DFT results

| compound | symmetry | system | theory | remark | result |
|---|---|---|---|---|---|
| wurtzite GaN | P63mc | H interstitial defect adjacent to a Ga vacancy, lowest-energy configuration for each charge state | HSE06 | not checked against measurements | change in formation energy at a hydrostatic volume change of -1.5% (charge -1, Fermi level at the valence band top) 37 meV; change in formation energy at a hydrostatic volume change of +1.5% (charge -1, Fermi level at the valence band top) -54 meV; change in formation energy at -2% biaxial strain in the (001) plane (charge -1, Fermi level at the valence band top) -70 meV; change in formation energy at +2% biaxial strain in the (001) plane (charge -1, Fermi level at the valence band top) -217 meV; change in formation energy at -1% strain under uniaxial stress along [100] in the most favourable orientation (charge -1, Fermi level at the valence band top) -48 meV; change in formation energy at +1% strain under uniaxial stress along [100] in the most favourable orientation (charge -1, Fermi level at the valence band top) -46 meV |
| Ge-I | - | O interstitial defect adjacent to an O interstitial defect, lowest-energy configuration for each charge state | HSE06 | - | change in formation energy at a hydrostatic volume change of -1.5% (charge 0) 152 meV; change in formation energy at a hydrostatic volume change of +1.5% (charge 0) -149 meV; change in formation energy at -2% biaxial strain in the (001) plane in the most favourable orientation (charge 0) 255 meV; change in formation energy at +2% biaxial strain in the (001) plane in the most favourable orientation (charge 0) -264 meV; change in formation energy at -1% strain under uniaxial stress along [110] in the most favourable orientation (charge 0) 15 meV; change in formation energy at +1% strain under uniaxial stress along [110] in the most favourable orientation (charge 0) -114 meV |
| θ-CuAl2 | I4/mcm | Hf on Cu's site | PBEsol | not checked against measurements | change in formation energy at a hydrostatic volume change of -1.5% 200 meV; change in formation energy at a hydrostatic volume change of +1.5% -193 meV; change in formation energy at -2% biaxial strain in the (001) plane 310 meV; change in formation energy at +2% biaxial strain in the (001) plane -261 meV; change in formation energy at -1% strain under uniaxial stress along [100] 43 meV; change in formation energy at +1% strain under uniaxial stress along [100] -46 meV |
| zincblende InP | F-43m | H interstitial defect adjacent to an In vacancy, lowest-energy configuration for each charge state | HSE06 | - | change in formation energy at a hydrostatic volume change of -1.5% (charge -1, Fermi level at the valence band top) -61 meV; change in formation energy at a hydrostatic volume change of +1.5% (charge -1, Fermi level at the valence band top) 38 meV; change in formation energy at -2% biaxial strain in the (001) plane in the most favourable orientation (charge -1, Fermi level at the valence band top) -208 meV; change in formation energy at +2% biaxial strain in the (001) plane in the most favourable orientation (charge -1, Fermi level at the valence band top) -132 meV; change in formation energy at -1% strain under uniaxial stress along [110] in the most favourable orientation (charge -1, Fermi level at the valence band top) -84 meV; change in formation energy at +1% strain under uniaxial stress along [110] in the most favourable orientation (charge -1, Fermi level at the valence band top) -40 meV |